Calculated properties

1. La2InTe in R-3m: hybrid DFT (HSE06) D(E) averaged from about 0.2 eV below to about 0.2 eV above EF 0.388 states/eV per atom, Fermi-surface average of vF 5.954 10⁵ m/s
2. Au4CuZnGa2 in P4/mmm, on the lattice of Rh4CuZnGa2: rMS-RPBEl D(E) averaged from about 0.2 eV below to about 0.2 eV above EF 0.216 states/eV per atom
3. ordered HgTe0.5S0.5 in P4/mmm: DFT (LDA) D(E) averaged from about 0.2 eV below to about 0.2 eV above EF 0.491 states/eV per atom, Fermi-surface average of vF 6.559 10⁵ m/s
4. Hf3Zr3PtCu in R3: DFT (r2SCAN) D(E) averaged from about 0.2 eV below to about 0.2 eV above EF 1.073 states/eV per atom
5. PbSn2ZnTe4 in P4mm: optB88-vdW D(E) averaged from about 0.2 eV below to about 0.2 eV above EF 0.148 states/eV per atom
6. Y2GaAl4Si in Amm2: OFR2 D(E) averaged from about 0.2 eV below to about 0.2 eV above EF 0.240 states/eV per atom
7. Ti2Fe in I4/mmm, +1.5% biaxial strain in the (110) plane, other dimensions held: DFT-PBEsol D(E) averaged from about 0.2 eV below to about 0.2 eV above EF 1.247 states/eV per atom, Fermi-surface average of vF 2.361 10⁵ m/s, strain-induced change in total energy 5.141 meV per atom, average in-plane stress (σxx + σyy)/2 (tensile > 0) 5.053 GPa
8. InSe3 in Cmcm: rev-vdW-DF2 D(E) averaged from about 0.2 eV below to about 0.2 eV above EF 0.439 states/eV per atom
9. Be4OsGe in F-43m, on the lattice of Be4FeGe: hybrid DFT (HSE06) D(E) averaged from about 0.2 eV below to about 0.2 eV above EF 0.066 states/eV per atom
10. CdMoN2 in P63mc, -1.5% uniaxial strain along [0001]: hybrid DFT (HSE06) D(E) averaged from about 0.2 eV below to about 0.2 eV above EF 0.081 states/eV per atom
11. MgLa2CoC in P4/mmm, at 4 GPa: DFT (r2SCAN) D(E) averaged from about 0.2 eV below to about 0.2 eV above EF 0.663 states/eV per atom
12. Ba2PtCuSb2 in P-6m2: OFR2 D(E) averaged from about 0.2 eV below to about 0.2 eV above EF 0.445 states/eV per atom